First-principles data

Q: What does MACE-MPA-0 (machine-learned potential) give for In$_{2}$Pd [Fm$\bar{3}$m]?
A: The lowest optical-branch frequency at the BZ center (negative for an imaginary mode) is 121.5 1/cm.

Q: What does AM05 give for a Sn$_{4}$CuAuNi$_{2}$(10$\bar{1}$0) slab [P$\bar{3}$m1] (thickness t = 3.5 Å)?
A: The work function φ is 4.2 eV.